{"formula": "ZrO2 on Al2O3 (both amorphous)", "case": "Zr atom (bonded to 6 O at 1.94 to 2.64 Å; 2.1 Å from the defect's centre; 4.6 Å into the amorphous ZrO2 from the interface) at an O vacancy (charge +1; spin moment 1 μB; 5.7 Å into the amorphous ZrO2 from the interface) in a stack", "xc": "PBEsol ΔSCF on HSE06 geometries", "remark": "atoms' shifts narrowly missed their lab check; one small model of the interface; includes a move of the unpaired electrons, which photoemission may not show", "final-state (screening) part of the Zr 3d shift (relative to the mean line inside the amorphous ZrO2 without the defect) [eV]": -0.28}